First-principles data

Rh2CoSb (space group I4/mmm), Ni substituting for Co, 1 in 8 | PBEsol+DMFT | largest lasting moment of a d shell in the paramagnet 1.727 μB | largest instantaneous moment of a d shell 1.912 μB
MnW2B2 (space group P4/mbm) | r2SCAN (remark: not the ground state) | density of states within about 0.4 eV of the Fermi level 0.336 states/eV per atom | spin polarisation near the Fermi level -7.40 % | largest spin moment on one atom 2.582 μB
Sc5Si2Bi (space group Fmmm), neutral Si_Bi center, 32-atom cell | HSE06 | density of states within about 0.4 eV of the Fermi level 0.853 states/eV per atom
Al5Pd2Zr(100) (space group I4/mmm), 4.1 Å film | r2SCAN | work function 4.35 eV
NiIrNbMg (space group F-43m), Co_Ir center, 1 in 8 | r2SCAN | lattice constant a 6.170 Å | mean distance from the doped site to its 8 nearest neighbours 2.624 Å | change in volume per atom -0.954 %
AlNi2Hf2Sb (space group I-42d) | PBEsol | volume 17.6 Å³/atom
Ni2VGe(010) (space group P21/m), 3.8 Å film | PBEsol | surface energy 1.91 J/m2
Ga5PtSc3 (space group P-62m), neutral Ga_Sc center, 27-atom cell | HISS | density of states within about 0.4 eV of the Fermi level 0.191 states/eV per atom
NiBa3O4 (space group R-3c), Ge_Ni center, 1 in 4 | r2SCAN+rVV10 (remark: doubtful: it includes the strain energy of another functional's geometry) | substitution energy -1.36 eV
Al4Ni2CoRu (space group P4/mmm), neutral Al_Co center, 32-atom cell | r2SCAN+rVV10 | density of states within about 0.4 eV of the Fermi level 0.286 states/eV per atom | spin polarisation near the Fermi level 7.72 % | net spin moment of the cell 3.674 μB | largest spin moment on one atom 1.109 μB
Mo3V (space group Fm-3m) | PBEsol | volume 14.7 Å³/atom
PbCO2Cl (space group C2/m), I_Cl center, 1 in 8 | HSE06 | substitution energy 0.89 eV
Heusler AlCo2Ta, As_Al center, 1 in 8 | MACE-MPA-0 (machine-learned potential) | substitution energy 1.78 eV
InAl2N2P (space group Cm), neutral N vacancy (site 3 of 4), 36-atom cell, from the pure elements | PBEsol | defect formation energy 3.20 eV
PdBaGe2 (space group R-3m) | PBEsol | lowest optical phonon at the zone centre (negative if imaginary) 89.49 cm⁻¹
K2NiF4-type ZrBa2O4(100), 4.2 Å film | r2SCAN | surface energy 0.79 J/m2
iron(II,III) oxide (space group Amm2) | vdW-DF2 | density of states within about 0.4 eV of the Fermi level 0.657 states/eV per atom | largest spin moment on one atom 3.518 μB; vs experiment: Fe3O4 (Fd-3m): ordered moment = 3.82 μB (single crystal, for Fe, 298 K, A (tetrahedral) site, 1.2% Ti, room temperature uncertain)
InZnY2, (110) thin film, about 8 Å thick, with Cd for the outermost In | PBEsol | mean distance to the nearest neighbour 3.071 Å | height between the outermost atoms 5.209 Å | distance from a replaced site to the nearest atom of the rest of the film 3.140 Å
AlLa3O (space group Cmcm) | MS-PBEl | density of states within about 0.2 eV of the Fermi level 0.846 states/eV per atom
ZnCu14Ge (space group Amm2), neutral V_Cu center (site 1 of 7), 48-atom cell, from the pure elements | r2SCAN+D3(BJ)-ATM+SOC (remark: doubtful: it includes the strain energy of another functional's geometry) | defect formation energy 1.37 eV
MoWV2Si8 (space group P2/m), Ga_Si center (next to 1 Mo, 5 Si, 2 V and 2 W), 1 in 16 | HSE06 | density of states within about 0.4 eV of the Fermi level 0.290 states/eV per atom
ZnIn2Se4 (space group I41/amd) | HSE06 | calculated widest gap near the Fermi level 1.123 eV | calculated gap between filled and empty levels 1.123 eV; vs experiment: ZnIn2Se4 (phase not stated): band gap = 1.82 eV (single crystal, photoelectric measurements)
CdBeGe2P4 (space group I-4), Cu_Cd center, 1 in 5 | r2SCAN+D3(BJ)-ATM+SOC | substitution energy 0.41 eV
K2H6PbO6 (space group R-3), S_O center, 1 in 24 | HSE06 | calculated widest gap near the Fermi level 2.819 eV | calculated gap between filled and empty levels 2.819 eV
Ga2In2IrSr(001) (space group Pmma), 21.8 Å film | PBEsol | surface energy 0.88 J/m2
SrAgCrSe3 (space group P21/m), Br substituting for Se (next to 3 Ag and 1 Cr), 8.33% Br | r2SCAN | lattice constant a 7.824 Å | lattice constant b 3.968 Å | lattice constant c 9.359 Å | mean distance from the doped site to its 4 nearest neighbours 2.994 Å | change in volume per atom 2.046 %
MgCaGe(001) (space group Pnma), 12.4 Å film | PBEsol | electron affinity 2.60 eV
ordered Ge2.5Si4.5C (space group Pmm2), As_Ge center (next to 1 C), 1 in 20 | vdW-DF-cx | density of states within about 0.4 eV of the Fermi level 0.102 states/eV per atom
NbRu2Al (space group Fm-3m), Ca substituting for Nb, 1 in 8 | r2SCAN+SOC | density of states within about 0.4 eV of the Fermi level 0.478 states/eV per atom
Cr2LaSi2C (space group P4/mmm) | r2SCAN | density of states within about 0.4 eV of the Fermi level 0.630 states/eV per atom
NiCoIn2Sb2, (11-20) thin film, about 9 Å thick ({110} on the underlying cubic axes), with Au for the outermost Co | HISS | density of states within about 0.2 eV of the Fermi level 0.264 states/eV per atom
BaAs3(110) (space group P21/c), 9.9 Å film | r2SCAN | work function 3.45 eV